DFT results

r2SCAN+rVV10 gives AsFO$_{2}$ (Cc, #9) a volume of 10.5 Å³ per atom.
DFT-r2SCAN predicts that F$_{6}$GaNaRbTl (F$\bar{4}$3m, #216) has a theoretical least direct gap of 5.96 eV.
DFT-r2SCAN predicts that YCuMgS3 (Pnma) has a theoretical band gap of 1.51 eV.
r2SCAN+rVV10 predicts that N$_{3}$NiTh$_{2}$ (Immm, #71) has a formation energy of -1.51 eV per atom.